First-principles data

Ta2W4Mo (space group Cm), (010) surface, 11.2 Å film by r²SCAN+SOC => density of states within about 0.2 eV of the Fermi level 0.591 states/eV per atom
Ga1 La2 Rh2 (space group Cmce) by PBEsol => density of states within about 0.2 eV of the Fermi level 0.831 states/eV per atom, shear modulus (Hill average) 16.14 GPa, Young's modulus (Hill average) 45.85 GPa, Poisson's ratio (Hill average) 0.420, longitudinal speed of sound in a polycrystal 3.676 km/s, transverse speed of sound in a polycrystal 1.365 km/s
C2 Cr1 Ta1 (space group P4/mmm), (110)-oriented surface, 6.5 Å slab by r²SCAN+SOC => density of states within about 0.2 eV of the Fermi level 0.501 states/eV per atom, largest spin moment on one atom 2.647 μB, largest orbital moment on one atom, in size 0.009 μB
alpha-MoB₂, (112̄0)-oriented surface, 7.5 Å slab by LDA => density of states within about 0.2 eV of the Fermi level 0.671 states/eV per atom
Al2 Mg3 Pd4 (space group P3̄m1), (101̄0)-oriented surface, 11.3 Å slab by rev-vdW-DF2 => density of states within about 0.2 eV of the Fermi level 0.376 states/eV per atom
Pt3 Sc2 Sn1 (space group P3̄m1), (101̄0)-oriented surface, 4.0 Å slab by r2SCAN (remark: doubtful) => density of states within about 0.2 eV of the Fermi level 0.535 states/eV per atom
Cu2 La2 O5 (space group Pbam), (010)-oriented surface, 10.4 Å slab by LDA => density of states within about 0.2 eV of the Fermi level 0.322 states/eV per atom
Ge2 Hf1 Ni1 (space group P4/nmm), (100)-oriented surface, 5.7 Å slab by HISS+SOC => density of states within about 0.2 eV of the Fermi level 0.414 states/eV per atom